First-principles data

[r2SCAN+rVV10] substrate-free Hf₀.₅Zr₀.₅O₂ film 8 cation layers thick, cut parallel to the (111) plane of the monoclinic P21/c crystal, alternating Hf and Zr planes, bare surfaces (remark: not checked against measurements; the k-mesh can miss a band edge): energy from the valence band maximum to the vacuum level (average of both surfaces) = 7.13 eV, electron affinity E_vac − EC (avg. of both sides) = 2.98 eV, theoretical Eg (counting any surface states) = 4.16 eV
[r2SCAN+rVV10] antipolar Pbca HfO₂ (001) slab in vacuum (6 cation layers), indexed with a = 10.0 Å, b = 5.2 Å, c = 5.0 Å, clean slab biaxially strained by +1.5% (remark: the same calculation in HSE06 missed its lab check; the k-mesh can miss a band edge): ionisation energy from the bulk band edge (mean of both faces) = 7.43 eV
[HSE06 on r2SCAN+rVV10 geometries] unsupported 8-cation-layer (011) slab cleaved from ferroelectric o-ZrO₂ (Pca21), [001] polar axis, NH groups replacing oxygen one for one, 1 per 38 Å² on each face, face polarity from the unrelaxed cut (remark: not checked against measurements; the film left that phase as it relaxed, and what it became depends on the search; sensitive to the arrangement of H; the k-mesh can miss a band edge): surface ionization energy at the positive end of the polarization = 6.05 eV, ionisation energy I of the surface with negative bound charge = 6.05 eV, Eea (positively polarised face) = 1.36 eV, χ (P⁻ surface) = 1.36 eV, theoretical Eg (counting any surface states) = 4.70 eV